Pb2ZrTiO6 (I4mm)
functional: HSE06
mean atomic volume: 13.6 Å^3/atom